Computed values

Zn$_3$Se$_2$Te (space group P$\bar{3}$m1), cell parameters taken from Sn$_3$Se$_2$Te / PBE / near-Fermi-level density of states (DOS, window half-width ≈ 0.2 eV) 0.431 states/eV per atom
BiTiO3 (space group Pm-3m), at 6 GPa / revTPSS / V/N 11.9 Å3/atom